DFT results

compound; functional; interface energy E_int [J m-2]
Ga on an AlP(110) substrate; r2SCAN meta-GGA; 0.75
HfC on a diamond(110) substrate; r2SCAN meta-GGA; 5.63